Calculated properties

- AlTiTa2N2 (space group No. 129): HSE03 average DOS within approximately ±0.4 eV of the Fermi level 0.425 states/eV per atom
- ordered BaRu2GeAs0.5P0.5 (space group No. 38): HSE06 average DOS within approximately ±0.4 eV of the Fermi level 0.319 states/eV per atom, Voigt–Reuss–Hill shear modulus 56.57 GPa, E_VRH 135.1 GPa, highest Gamma-point phonon wavenumber of the calculated cell 410.3 cm^-1, Hill-averaged Poisson ratio 0.194, vL (polycrystal) 4.458 km/s
- RhRuZr4 (space group No. 123): HSE06 average DOS within approximately ±0.4 eV of the Fermi level 0.614 states/eV per atom
- NbZr3Ta8 (space group No. 12): r²SCAN average DOS within approximately ±0.4 eV of the Fermi level 1.309 states/eV per atom, Voigt–Reuss–Hill shear modulus 49.02 GPa, E_VRH 132.9 GPa, highest Gamma-point phonon wavenumber of the calculated cell 177.0 cm^-1, enthalpy of mixing ΔH_mix from the I4/mmm end members Ta2Nb and Ta2Zr 21.89 meV per atom, Hill-averaged Poisson ratio 0.356
- ThSiSe (space group No. 139): rMS-RPBEl average DOS within approximately ±0.4 eV of the Fermi level 0.193 states/eV per atom
- CoPt3 (space group Pm-3m): PBEsol average DOS within approximately ±0.4 eV of the Fermi level 1.317 states/eV per atom, spin polarization P close to the Fermi level -44.14 %, largest single-site spin moment (m_max) 1.919 μB [experiment: ordered moment 1.64 μB (L1_2 ordered, for Co, bulk, chemically ordered, polarized neutron scattering)]
- antiperovskite Co3MgC (space group Pm-3m): HSE06 (remark: doubtful: the cells may be in different spin or electronic states, so their differences needn't come from the stated change) average DOS within approximately ±0.4 eV of the Fermi level 0.490 states/eV per atom
- ordered Ta0.5Nb0.5Co2Al3 (space group No. 139), -0.5% biaxial strain in the (100) plane: optB88-vdW average DOS within approximately ±0.4 eV of the Fermi level 0.517 states/eV per atom
- RuNiSrGe2 (space group No. 22): PBEsol average DOS within approximately ±0.4 eV of the Fermi level 0.448 states/eV per atom
- ordered Hf0.5Zr1.5In (space group No. 164): HSE06 average DOS within approximately ±0.4 eV of the Fermi level 0.766 states/eV per atom, Voigt–Reuss–Hill shear modulus 52.60 GPa, E_VRH 135.6 GPa, highest Gamma-point phonon wavenumber of the calculated cell 211.5 cm^-1, enthalpy of mixing ΔH_mix from the P63/mmc end members Zr2In and Hf2In -0.918 meV per atom, Hill-averaged Poisson ratio 0.289
- Sc6AsPS4 (space group C2/m): HSE06 average DOS within approximately ±0.4 eV of the Fermi level 0.357 states/eV per atom
- MoN (molybdenum mononitride) (space group No. 62): HSE12 average DOS within approximately ±0.4 eV of the Fermi level 0.244 states/eV per atom
- InZr2Mg (space group No. 65): HSE06 average DOS within approximately ±0.4 eV of the Fermi level 0.665 states/eV per atom
- La3P2Se (space group No. 12): r²SCAN average DOS within approximately ±0.4 eV of the Fermi level 0.330 states/eV per atom, highest Gamma-point phonon wavenumber of the calculated cell 266.0 cm^-1
- CoSi2 (cobalt disilicide) (space group No. 140): SG4 average DOS within approximately ±0.4 eV of the Fermi level 0.357 states/eV per atom, highest Gamma-point phonon wavenumber of the calculated cell 441.4 cm^-1
- WS2 (tungsten disulfide) (space group No. 166): GFN1-xTB (tight binding) average DOS within approximately ±0.4 eV of the Fermi level 0.386 states/eV per atom, highest Gamma-point phonon wavenumber of the calculated cell 398.4 cm^-1
- OsMgO4 (space group No. 30): optB88-vdW+U average DOS within approximately ±0.4 eV of the Fermi level 0.557 states/eV per atom
- V5Ni (space group P-1): LDA average DOS within approximately ±0.4 eV of the Fermi level 1.121 states/eV per atom
- Zn3ZrY2 (space group No. 12): r2SCAN+SOC average DOS within approximately ±0.4 eV of the Fermi level 0.834 states/eV per atom
- PbRh5 (space group No. 10): HSE06 average DOS within approximately ±0.4 eV of the Fermi level 0.804 states/eV per atom
- Mg5TaO6 (space group C2/m): r2SCAN+rVV10 (remark: doubtful: a missing or small moment may come from starting with too little spin, or none) average DOS within approximately ±0.4 eV of the Fermi level 0.408 states/eV per atom
- Cd2TeO (space group No. 115): PBEsol average DOS within approximately ±0.4 eV of the Fermi level 0.245 states/eV per atom
- NiCo7Ti4 (space group No. 10), at 5 GPa: r²SCAN average DOS within approximately ±0.4 eV of the Fermi level 1.271 states/eV per atom
- MoZr2 (space group No. 69): r²SCAN average DOS within approximately ±0.4 eV of the Fermi level 1.378 states/eV per atom, free-carrier plasma energy averaged over all directions 5.291 eV, orientation-averaged ρλ product 6.911 10⁻¹⁶ Ω m²